Simulation summary

PBEsol ΔSCF on r2SCAN+rVV10 geometries predicts that a C atom (in C7H14HfN3; bonded to 3 H and N; one of 2 alike) of the adsorbed product of the step O-Hf(C5H5)(NMe2)2* + N2H4 → O-Hf(C5H5)(NMe2)(NHNH2)* + HNMe2 (earlier: HfCp(NMe2)3 binds at O-H and loses NMe2 as HNMe2) on α-cristobalite SiO₂(101) slab with single (Q3) silanols at a coverage of 4.9 nm⁻² (surface coverage 0.61 nm⁻²) (remark: its lab check passed, but had no case like this; the product may have lower forms) has a binding energy E_b of the carbon 1s level with respect to the vacuum level of the surface without adsorbates (calibrated to one measured line) of 291.09 eV.